initially bare TiN(100) slab with O in place of N at 1.4 per nm², recoil ejection of O from the surface, single trajectory, O bonded to 5 Ti atoms of the slab and 0.14 Å lower than the highest atom, given 8.929 eV of kinetic energy along the outward normal, 0.71 nm² supercell, T = 0 K by r²SCAN molecular dynamics → kinetic energy of O along the surface normal at t = 55.32 fs 0.95 eV, kinetic energy of O along the surface normal at t = 71.9 fs 0.77 eV